| crystal | system | method | remark | result |
|---|---|---|---|---|
| single N-for-O substitution in amorphous-phase In₂O₃ | site-averaged | HISS | a learned potential made the glass; not checked against measurements, and a related check on crystals missed; a single hole may be bound too weakly | U_eff 0.14 eV |
| single N-for-O substitution in amorphous-phase InGaZnO₄ | fourfold O site in the pristine host, with Ga at 1.91 Å and In at 2.14, 2.26 and 2.33 Å | HISS | a learned potential made the glass; not checked against measurements, and a related check on crystals missed; a single hole may be bound too weakly; one site in one model | U_eff 0.66 eV |
| STHs (O-O peroxide defect, q = +2) in a-In-Ga-O (In/Ga = 1/1) | on atoms up to a few Å from a valence-band-edge O atom initially bound to In (2.04 Å), In (2.10 Å) and In (2.11 Å) | DFT-r2SCAN | a learned potential made the glass; not checked against measurements, and a related check on crystals missed; a single hole may be bound too weakly; one site in one model | U_eff 0.00 eV |
| interstitial hydrogen near the interface between amorphous SiO₂ and amorphous InGaZnO₄ in model 2 | 5.0 Å inside a-SiO₂ from interface 2, coordinated by 1 O (q = +1) or 1 Si (q = -1) | DFT-r2SCAN | one site in one model; the same calculation in HSE06 missed its lab check | Hubbard U of the defect level, U_eff, with q = 0 as the middle charge state -3.17 eV |